Simulation summary

With SevenNet-l3i5 (machine-learned potential), we obtain for monoclinic AuCu₃Sn₄ (space group P2/m, monoclinic) (uniaxially strained by -1.5% along [100]) an elastic strain energy of 1.172 meV atom⁻¹ and a uniaxial tensile stress (negative in compression) of -1.234 GPa.
With LDA, we obtain for tetragonal WCrCN (space group I-4m2, tetragonal) (at 6 GPa) a net spin moment of 0.37 μB/atom.
Calculations on tetragonal ordered Hf₀.₅Zr₀.₅N (space group P4mm, tetragonal) (under biaxial strain of +1% in the (001) plane) with PBEsol (remark: doubtful) yield an elastic strain energy of 4.571 meV atom⁻¹.
With PBE, we obtain for tetragonal YNi₄As₂ (space group P4₂/mnm, tetragonal) a largest local magnetic moment (spin contribution) of 0.000 μB.
With PBE, we obtain for tetragonal Nb₄TiN₅ (space group I4/mmm, tetragonal) (under biaxial strain of +0.5% in the (100) plane) an atomic volume of 10.6 Å^3/atom.
With WC, we obtain for hexagonal ordered In₀.₂₅Al₀.₇₅ (space group P-6m2, hexagonal) (using the CdAl₃ cell parameters) a calculated energy band gap of 0.00 eV.
Calculations on orthorhombic CoFeB₂ (space group Amm2, orthorhombic) with SevenNet-l3i5 (machine-learned potential) yield a lowest zone-center optical phonon frequency (negative if imaginary) of 204.9 cm⁻¹.
Calculations on a two-dimensional crystal of NbWS₄ (+3% in-plane biaxial strain) with PBEsol yield a calculated energy band gap of 0.00 eV.
With PBEsol, we obtain for tetragonal Co₃Cu (space group I4/mmm, tetragonal) (under biaxial strain of +1.6% in the (110) plane) an εzz (z normal to the (110) plane) of -1.225 %.
Calculations on hexagonal CsLuS₂ (space group P6₃/mmc, hexagonal) (under biaxial strain of -3% in the (0001) plane) with PET-OMAD-S+D3(BJ) (machine-learned potential) yield an atomic volume of 24.4 Å^3/atom.
With PBEsol, we obtain for Na4TiSiF12 (space group R-3m) a calculated minimum vertical band gap of 5.056 eV.
With PW91, we obtain for tetragonal Sc₂MnS₄Cl₂ (space group I4/mmm, tetragonal) ([110], [001] shear strain component = +0.75%) a density of electronic states g(E) within roughly 0.2 eV on either side of the Fermi level of 0.547 states/eV per atom and a largest local magnetic moment (spin contribution) of 3.259 μB.
With HSE06@PBE, we obtain for orthorhombic ZnGeN₂ ([001], [010] shear strain component = +4.5%) a calculated minimum vertical band gap of 3.197 eV. In the lab, unstrained ZnGeN2 (Pna21) shows a band gap of 3.4 eV (direct).
Calculations on monoclinic PbWO₅ (space group Pc, monoclinic) (using the SnWO₅ cell parameters) with PBE (remark: doubtful) yield a hole effective mass mh* harmonically averaged over directions of 2.587 m0.
Calculations on trigonal In₃P₂As (space group P3m1, trigonal) (under biaxial strain of -1% in the (0001) plane) with PBE+D3 yield an atomic volume of 26.5 Å^3/atom.
With PBE, we obtain for In2O3 (space group Pnma) (remark: doubtful: the gap is so narrow that the bands may be crossed or inverted) a calculated minimum vertical band gap of 0.145 eV. As measured, In2O3 (cubic, Ia-3) has a band gap of 2.8 eV.